Simulation summary

formula, space group, functional, result
Ba1 Nb1 O6 Sb1, Pc, DFT (r2SCAN), density ρ 6.01 g/cm^3; energy relative to competing phases 44 meV per atom; crystal binding energy relative to isolated atoms 5.67 eV/atom
Ca2 Cu1, Pnma, r²SCAN+rVV10, density ρ 2.64 g/cm^3; energy relative to competing phases -5 meV per atom; crystal binding energy relative to isolated atoms 2.92 eV/atom; DOS at the Fermi level 0.70 per eV per atom